DFT results

We ran HSE06//r²SCAN+rVV10 on GaN(10-10) passivated by one NH<sub>2</sub> on each outermost Ga and one H on each outermost N, after replacing 6.1 NH<sub>2</sub> per nm² by Br (A = 0.99 nm² per surface cell) and found that its ΔE<sub>vac</sub> vs. the unmodified surface (referenced to the potential deep in the slab) is 2.18 eV. We ran rev-vdW-DF2//r²SCAN+rVV10 on initially bare α-Al2O3(1-102), after replacing 1.6 O per nm² by 2 F each (1.22 nm² cell) (remark: a rebuilt layer, which a real surface needn't reach) and found that its ΔE<sub>vac</sub> vs. the unmodified surface (referenced to the potential deep in the slab) is 0.60 eV. When TiO<sub>2</sub>-terminated tetragonal SrTiO<sub>3</sub> (001), bare before modification, with 5.0 O/nm² substituted by 2 F each (A = 1.21 nm² per surface cell) is calculated with rev-vdW-DF2//r²SCAN+rVV10 (remark: a rebuilt layer, which a real surface needn't reach; the slab may be too thin), the ΔE<sub>vac</sub> vs. the unmodified surface (referenced to the potential deep in the slab) is 0.59 eV. When restructured a-Si<sub>3</sub>N<sub>4</sub> bearing F and NH, with 6.9 HF nm⁻² adsorbed (A = 1.16 nm² per surface cell) is calculated with HSE06//r²SCAN+rVV10 (remark: a rebuilt layer, which a real surface needn't reach; one patch of a glass that a learned potential made), the ΔE<sub>vac</sub> vs. the unmodified surface (referenced to the potential deep in the slab) is -0.15 eV.